{"formula": "Al", "sg": "Fm-3m", "case": "randomly placed Ta atoms on Al sites, 5.8 per 100 lattice sites", "xc": "DFT (PBEsol)", "shortest distance from Ta to the nearest Ta [Å]": 2.80, "shortest distance from Ta to the nearest Al [Å]": 2.73, "shortest distance from Al to the nearest Al [Å]": 2.70}
{"formula": "the aqueous oxidation of the Ge-H bond of Ge(GeH3)3-H (a cluster model of germanium) by H2O2 with HF", "case": "3 further explicit waters, etchant at 1 mol/L, its parts already together, one-step oxidation", "xc": "ωB97M-V/C-PCM//B3LYP-D4", "remark": "this method missed its lab check; the change with temperature is unreliable; B3LYP-D4 and ωB97M-V disagree, so the saddle may be misplaced; probably too high, as this functional overestimates saddles with a long O-O bond; ωB97M-V's barriers for Ge and SiGe are far above those from measured etch rates", "log10 of the Eyring rate per bond in s⁻¹ (80 °C, 1 mol/L of preassociated etchant)": -11.6}
{"formula": "a-Ga-Zn-O (cation ratio Ga:Zn = 5:1)", "case": "O atom (bonded to 2 Ga at 1.77 Å), pristine structure from quench run 3", "xc": "HSE06 on r2SCAN geometries", "remark": "such values missed their lab check; a learned potential made the glass", "quadrupole coupling C_Q of ¹⁷O [MHz]": 5.55}
{"formula": "a-In-Ga-O (cation ratio In:Ga = 1:2)", "case": "O atom (bonded to 1 In and 2 Ga; 3.90 Å from the defect) at interstitial H (charge +1; as a hydroxyl; nearest metals Ga at 2.2 Å, Ga at 2.4 Å, Ga at 2.7 Å, Ga at 2.7 Å and Ga at 2.8 Å)", "xc": "r2SCAN meta-GGA", "remark": "such values missed their lab check; a learned potential made the glass; includes a lasting rearrangement of the glass", "quadrupole coupling C_Q of ¹⁷O [MHz]": 5.58, "field-gradient asymmetry η": 0.49}
{"formula": "a regular Hf atom (as a self-trapping site) near the interface of amorphous HfO2 on amorphous InGaZn4O7", "case": "3.4 Å into the amorphous HfO2 from interface 2, at a site bonded to 6 O, Fermi level at the VBM of amorphous InGaZn4O7", "xc": "HSE06 hybrid DFT", "remark": "one site in one model; not checked against measurements", "formation energy from the neutral site as built (charge 0) [eV]": 0.00}
{"formula": "hydroxylated monoclinic-phase HfO₂(001) at 7.6 bridging OH per nm²", "case": "reaction O-AlEt2* + H2O → O-AlEt(OH)* + C2H6 (co-reactant's ligand exchange; following O-H* + AlEt3 → O-AlEt2* + C2H6; the grafted Al is bonded to two O of the surface), simulation cell of area 1.06 nm²", "xc": "r2SCAN+rVV10", "remark": "charges from the smooth valence density", "Bader charge of the reacting Al atom at the transition state [e]": 2.38, "Bader charge of the reacting C atom at the transition state [e]": -0.54, "Bader charge of the reacting O atom at the transition state [e]": -1.31, "Bader charge of the reacting H atom at the transition state [e]": 0.37}
{"formula": "Ti₂AlC", "sg": "P6₃/mmc", "case": "La_Ti", "xc": "r2SCAN meta-GGA", "Bader charge of La [e]": 1.18, "magnetic moment of La [μB]": 0, "relaxation volume [Å³]": 16.1, "shortest La-C distance [Å]": 2.63, "shortest La-Al distance [Å]": 3.01, "shortest La-Ti distance [Å]": 3.21}
{"formula": "single Co adatom on one pseudomorphic layer of Ru grown on Pt(111)", "xc": "r2SCAN+rVV10", "remark": "this method missed its lab check on metal adatoms; the slab's magnetism may be an artefact; the added element's arrangement is assumed", "adsorption energy from the free atom (negative if bound) [eV]": -4.586}
{"formula": "cubic GaSb", "case": "Ga_Sb–Ga_Sb complex, ground-state configuration in each charge state", "xc": "HSE06 hybrid DFT", "remark": "it may have changed its form; not checked against measurements", "change in formation energy at a hydrostatic volume change of -1.5% (charge -2, Fermi level at the valence band top) [meV]": -70, "change in formation energy at -2% biaxial strain in the (001) plane in the most favourable orientation (charge -2, Fermi level at the valence band top) [meV]": -478, "change in formation energy at -1% strain under uniaxial stress along [110] in the most favourable orientation (charge -2, Fermi level at the valence band top) [meV]": -257}
{"formula": "α-cristobalite SiO2(101) with 4.9 single silanols per nm²", "case": "reaction O-Ti(OMe)3* + H2O → O-Ti(OH)(OMe)2* + MeOH (co-reactant's ligand exchange; following O-H* + Ti(OMe)4 → O-Ti(OMe)3* + MeOH; the grafted Ti is bonded to one O and one OH of the surface), 1.63 nm² cell", "xc": "transition-state theory on rev-vdW-DF2//r2SCAN+rVV10", "remark": "r2SCAN+rVV10 missed its lab check on barriers; the products lie above the transition state", "log10 of the rate of crossing the barrier in s⁻¹ (from the gas at 1 Torr, per free site, 400 °C)": 4.6, "log10 of the rate constant of crossing the barrier in s⁻¹ (from the adsorbed state, 100 °C)": 9.3, "log10 of the rate constant of crossing the barrier in s⁻¹ (from the adsorbed state, 200 °C)": 9.8, "log10 of the rate constant of crossing the barrier in s⁻¹ (from the adsorbed state, 300 °C)": 10.2, "log10 of the rate constant of crossing the barrier in s⁻¹ (from the adsorbed state, 400 °C)": 10.5}
{"formula": "InGaZnO₄ with an amorphous structure", "case": "O atom (bonded to 1 Ga and 2 Zn; to 1 In, 1 Ga and 1 Zn without the defect; 3.83 Å from the defect) at an O vacancy with one H 2.3 Å away (charge -1; as H on metal; the missing O was bonded to 1 In and 2 Ga; the metals nearest to the vacant site are Ga at 1.5 Å, Zn at 1.6 Å, Zn at 2.3 Å, Ga at 2.5 Å and Ga at 3.0 Å)", "xc": "r2SCAN meta-GGA", "remark": "not checked against measurements; a learned potential made the glass; metals trap two of the electrons, and in HSE06 such forms are almost never as stable as charge +1; without the cell's charged background, about 0.2 eV higher per unit of positive charge; with the core hole its sign may differ", "initial-state O 1s binding-energy shift (relative to its element's mean in the defect-free film) [eV]": -0.53, "initial-state O 1s binding-energy shift (relative to the same atom without the defect) [eV]": 0.20}
{"formula": "HfZrO4", "sg": "Pc", "case": "Ga on Hf's site next to Ti on Hf's site, polar orthorhombic phase, Hf and Zr in alternate (001) planes, charge 0, spin 1/2, about C1 symmetry, nucleus: Zr with 7 O at 2.03 to 2.29 Å, 3.53 Å from the atom with the most spin", "xc": "r2SCAN on HSE06 geometries", "remark": "hardly checked against measurements for such a metal; a lower, rearranged state exists; the isotropic part lacks core polarization; in a test radical the isotropic part was over 25% off the all-electron value", "axial ⁹¹Zr hyperfine coupling b (A∥ = a + 2b) [MHz]": -0.50}